Calculated properties

We ran PBEsol ΔSCF on HSE06 geometries on a Zr atom (bonded to 6 O at 1.96 to 2.17 Å; 2.6 Å from the defect's centre; 0.2 Å into the amorphous SiO2 from the SiO2/Hf0.5Zr0.5O2 interface nearest the channel's lower face) at an O vacancy (charge 0; 0.8 Å into the amorphous SiO2 from the SiO2/Hf0.5Zr0.5O2 interface nearest the channel's lower face) in a stack of Hf0.5Zr0.5O2/SiO2 on Si(001) (remark: atoms' shifts narrowly missed their lab check; one small model of the interface; atoms move off their sites; a final state kept from drawing electrons into an empty level; includes this model's interface dipole) and found that its Zr 3d core-level shift with respect to the mean binding energy in the interior of a-Hf0.5Zr0.5O2 without the defect is 0.06 eV, its initial-state term of the Zr 3d XPS chemical shift, measured from the mean peak position within the amorphous Hf0.5Zr0.5O2 layer of the model without the defect is -0.11 eV and its Zr 3d final-state shift, referenced to the mean peak position in the interior of the pristine amorphous Hf0.5Zr0.5O2 is 0.17 eV.